Calculated properties

## Ti8TaBi2 in C2/m
r2SCAN meta-GGA results
log moment slope with log volume: 2.76
hydrostatic bulk modulus: 111 GPa

## Sc4Ni2RhIn in R-3m
r2SCAN meta-GGA results
colour CIELAB (L*): 70
colour CIELAB (a*): 2
colour CIELAB (b*): 2
colour CIELAB (C*): 3